With GW (G0W0@PBE), we obtain for ZnO (P42/mnm) a calculated minimum direct energy gap of 1.893 eV. As measured, ZnO (P63mc) has a band gap of 3.2 eV (300 K).